We ran r²SCAN on the C15 Laves phase BaPd2 (311) surface in Fd-3m and found that its work function is 2.8 eV.